Calculations on Si–Si bond cleavage in the silicon cluster model SiH<sub>3</sub>-SiH<sub>3</sub> by HF in water (cluster-continuum, 1 added explicit waters, etchant at 1 M, direct pathway without adduct intermediate) with LC-ωPBE-D3(BJ)/SMD//B3LYP-D4 (remark: this method missed its lab check) yield a ΔG<sub>RC</sub> relative to isolated reactants (T = 25 °C) of 27.0 kJ mol⁻¹ and a free energy of the product complex with respect to the isolated reactants at 25 °C of -54.2 kJ mol⁻¹.

With PBE0-D3(BJ)/SMD//B3LYP-D4, we obtain for the cleavage of the Ge-H bond of GeH(SiH<sub>3</sub>)<sub>2</sub>-H (a cluster model of SiGe) by HF<sub>2</sub>⁻ with NH<sub>4</sub>⁺ in aqueous solution (microsolvated by 3 additional H2O, c(preassociated etchant) = 1 mol/L, direct path without an adduct) (remark: this method missed its lab check) a ΔG<sub>RC</sub> relative to isolated reactants (T = 25 °C) of 26.5 kJ mol⁻¹, a ΔG‡ vs. separated reactants (Ge–F formation, Ge–H cleavage, H transfer, 25 °C) of 132.1 kJ mol⁻¹ and a free energy of the product complex with respect to the isolated reactants at 25 °C of 38.6 kJ mol⁻¹.

With r2SCAN-D4/SMD//B3LYP-D4, we obtain for Ti–N bond scission in Ti(OH)<sub>3</sub>-NH<sub>2</sub> (oxidized Ti nitride surface cluster) by aqueous H<sub>2</sub>O<sub>2</sub> with retention of the O–O bond (3 added explicit waters, c(etchant) = 1 mol/L, via initial addition of the new group to the metal) (remark: this method missed its lab check; includes the metal's uptake of water; the metal may hold too few waters) a ΔG<sub>RC</sub> relative to isolated reactants (T = 25 °C) of -13.0 kJ mol⁻¹, a TS2 free energy vs. free reactants (2 H transfers, 25 °C) of 1.5 kJ mol⁻¹ and a Gibbs free energy of the fourth transition state (Ti-N bond cleavage) relative to the separated reactants at 25 °C of -34.1 kJ mol⁻¹.

Calculations on the aqueous cleavage of the Si-N bond of Si(OH)F2-NHSiH3 (a cluster model of silicon nitride) by F⁻ with NH4⁺ (3 further explicit waters, etchant at 1 mol/L, its parts already together, associative path) with PBE0-D3(BJ)/SMD//B3LYP-D4 (remark: this method missed its lab check) yield a ΔG<sub>RC</sub> relative to isolated reactants (T = 25 °C) of 9.7 kJ mol⁻¹, a G<sub>rel</sub> of the 1st TS (forming Si–F bond, 25 °C, zero at separated reactants) of 25.3 kJ mol⁻¹, a free energy of intermediate 1 (adduct) at 25 °C with respect to the separated reactants of -11.0 kJ mol⁻¹, a TS2 free energy vs. free reactants (2 H transfers, 25 °C) of 28.0 kJ mol⁻¹, a free energy of intermediate 2 (an adduct) with respect to the isolated reactants at 25 °C of 12.9 kJ mol⁻¹ and a ΔG(separated reactants → adduct IM3) at 25 °C of 18.3 kJ mol⁻¹.